Q: What does r²SCAN+rVV10 give for Sn2TiSiO6 (space group R3) (remark: doubtful)?
A: The electron band mass is 1.72 mₑ.

Task: estimate the HSE06+D3(BJ) result for SnPtS₃Se (space group Cm, monoclinic) (remark: doubtful).
Answer: electron band mass 0.42 mₑ

Q: What does PBEsol give for the sodium cadmium tin selenide Na₂CdSnSe₄ (space group I-4, tetragonal)?
A: The electron band mass is 0.21 mₑ.

Q: What does HISS+SOC give for the thallium cadmium rhodium chloride TlCdRhCl₆ (space group P312, trigonal)?
A: The electron band mass is 0.99 mₑ.

Task: estimate the r²SCAN result for the cadmium scandium oxide CdSc₂O₄ (space group Fd-3m, cubic).
Answer: electron band mass 0.39 mₑ

Task: estimate the MGGAC result for MgHgSn₂As₂P₂ (space group C2, monoclinic).
Answer: electron band mass 0.11 mₑ

Task: estimate the PBEsol result for BaMgS2O8 (space group R-3).
Answer: electron band mass 0.49 mₑ

Q: What does PBEsol give for InB₄P₄Sb (space group I-4, tetragonal)?
A: The electron band mass is 0.36 mₑ.

Task: estimate the r²SCAN result for NaLi2N9 (space group C2/m).
Answer: electron band mass 1.34 mₑ

Task: estimate the PBEsol+U result for ZnGa₂S₂Te₂ (space group P1, triclinic).
Answer: electron band mass 0.16 mₑ

Task: estimate the LDA result for the calcium magnesium sulfide CaMg₂S₃ (space group P-3m1, trigonal).
Answer: electron band mass 0.48 mₑ

Task: estimate the HSE06 result for Ge₆SSe₄Te (space group P3m1, trigonal).
Answer: electron band mass 0.24 mₑ

Task: estimate the LDA result for the silver scandium chloride Ag₃ScCl₆ (space group R-3, rhombohedral) (remark: doubtful).
Answer: electron band mass 1.73 mₑ

Q: What does SOGGA give for the sodium hafnium zirconium nitride NaHfZrN₃ (space group C2/m, monoclinic) (remark: doubtful)?
A: The electron band mass is 0.72 mₑ.

Q: What does LDA give for the lithium vanadium nitride LiVN₂ (space group I-42d, tetragonal)?
A: The electron band mass is 0.61 mₑ.

Task: estimate the r²SCAN+D4 result for the potassium silver phosphide K₃Ag₃P₂ (space group R-3m, rhombohedral).
Answer: electron band mass 0.30 mₑ

Q: What does r²SCAN+D3(BJ) give for TiS₂Br₂ (space group C2/m, monoclinic) (remark: doubtful)?
A: The electron band mass is 2.55 mₑ.

Task: estimate the TASK result for BaPbMo2O8 (space group I-4).
Answer: electron band mass 1.63 mₑ

Q: What does PBEsol give for HgTl2SnI4 (space group C2/m)?
A: The electron band mass is 0.26 mₑ.

Q: What does HSE06 give for the La-Cu-In compound LaCu₄In (space group F-43m, cubic)?
A: The electron band mass is 1.18 mₑ.

Q: What does PBEsol give for the barium lanthanum iron oxide Ba₂LaFeO₆ (space group Fm-3m, cubic) (remark: not the ground state)?
A: The electron band mass is 0.94 mₑ.

Task: estimate the r²SCAN result for the Li-Zr-Pd-Ga compound LiZrPdGa (space group F-43m, cubic).
Answer: electron band mass 1.14 mₑ

Q: What does PBEsol give for SrCaAlNbO6 (space group F-43m)?
A: The electron band mass is 0.82 mₑ.

Task: estimate the rev-vdW-DF2 result for the sodium magnesium copper selenide NaMgCuSe₂ (space group P2/c, monoclinic).
Answer: electron band mass 0.34 mₑ